binary-encounter-Bethe (BEB) theory on G0W0 levels//ωB97X-D3(BJ) gives gaseous BeF (name: beryllium monofluoride) (remark: not checked against measurements) an electron-impact ionization rate coefficient (Maxwellian electrons, kT = 2 eV) of 1.5e-16 m³/s, an electron-impact ionization rate coefficient (Maxwellian electrons, kT = 3 eV) of 9.6e-16 m³/s, an electron-impact ionization rate coefficient (Maxwellian electrons, kT = 5 eV) of 5.1e-15 m³/s and an electron-impact ionization rate coefficient (Maxwellian electrons, kT = 10 eV) of 2.3e-14 m³/s.